Simulation summary

| compound | system | functional | remark | binding energy of the Cu 2p3/2 photoemission line (zero at the Fermi level, calibrated using one measured line) [eV] | Cu 2p3/2 relative binding energy (substrate line set to zero) [eV] |
|---|---|---|---|---|---|
| bare Cu(111) | surface Cu atom (bonded to 9 Cu, and to Cl of the adsorbate; level with the adsorbate-free surface's top heavy atom; one of 3 alike) beside reacted ClF (split into F (on Cu) and Cl (on Cu)), coverage 1.14 per nm² | PBEsol ΔSCF on r2SCAN+rVV10 geometries | its lab check passed, but had no case like this; other products may be lower | 932.59 | -0.22 |